DFT results

According to r²SCAN, CoO(OH) (R3m) has a magnetization M of 0.00 μB/atom.
According to HSEsol, GaBS3 (P61) has a formation energy of -0.60 eV atom⁻¹.
According to HSE06, Li6NbPS8 (Pm) has a calculated band gap of 3.33 eV.
According to HSE06, barium beryllium phosphide (Ba2BeP2) (Ibam) has a calculated band gap of 1.15 eV.